Computed values

r²SCAN run on Zr2VS4Te2 in Cm, no. 8, ultrathin sheet, thickness 1 layer (remark: doubtful) finished: work function = 5.69 eV
r2SCAN+SOC run on CaYPt4Sn2 in P-6m2, (11-20) surface, 11.3 Å film (remark: doubtful: it includes the strain energy of another functional's geometry) finished: surface energy per unit area = 1.19 J/m²
DFT-LDA run on Zn2SeMoO7 in P21, As substituting for O (site 6 of 7), 1 in 28 finished: M_tot per cell = 1 Bohr magnetons, maximum local spin moment = 0.720 Bohr magnetons
r²SCAN run on AgAuAl2O4 in P-6m2, no. 187, (11-20) slab, slab thickness = 5.8 Å finished: ionization energy = 4.66 eV
HISS run on SrPb2O2Cl2 in C2/m, no. 12, ultrathin sheet, 3-layer stack finished: CBM depth below vacuum = 3.02 eV
MS0 run on MgZr4Se8 in C2/m, no. 12, Te_Se defect (site 1 of 3), 1 out of 16 (remark: doubtful: it includes the strain energy of another functional's geometry) finished: ΔE_sub = 0.86 eV
TASK run on Y2ScAu2 in P4/mbm, no. 127 finished: DOS near EF (about ±0.4 eV) = 1.051 states/eV per atom
PBEsol+DMFT run on PtCu2Ni4 in P-1, no. 2 finished: largest long-lived d-shell local moment in the paramagnetic state = 0.339 Bohr magnetons, largest equal-time local magnetic moment of any d shell = 1.030 Bohr magnetons, quasiparticle mass renormalisation = 2.127
r²SCAN run on KRbLi2Te2 in P4mm, no. 99 (remark: doubtful) finished: harmonic average of the effective mass of holes over crystal directions = 0.866 m₀
MACE-MPA-0 (machine-learned potential) run on Ba2SrMgO in P4/mmm, neutral Ba-on-Mg antisite, 30-atom cell, from the pure elements finished: defect formation enthalpy ΔHf = 1.11 eV
PET-OMat-S (machine-learned potential) run on TaIr in Pmma, Cu substituting for Ir (site 1 of 2), 1 in 12 finished: ΔE_sub = 1.44 eV
v2-sregTM run on Sr2Cu3Al6 in P-62m, no. 189 (remark: doubtful) finished: DOS near EF (about ±0.4 eV) = 0.418 states/eV per atom
MACE-MPA-0 (machine-learned potential) run on BiSb3Se6 in P21/m, no. 11 finished: bulk modulus B = 17 GPa
r²SCAN run on Cu2GeSTe2 in Cm, no. 8, neutral Cu_Ge defect, 30-atom simulation cell, with respect to the elemental phases finished: defect formation enthalpy ΔHf = 0.14 eV
LMBJ run on Pb2HfTiO6 in P-1, no. 2, N_O defect (site 6 of 6), 1 out of 24 finished: M_tot per cell = 1 Bohr magnetons, maximum local spin moment = 0.570 Bohr magnetons
HSE run on CdGeTeO6 in P312, neutral O vacancy, 27-atom cell finished: avg. 1NN radial relaxation around the defect (+ outward, − inward) = 0.049 angstrom, greatest distance moved by any host atom = 0.378 angstrom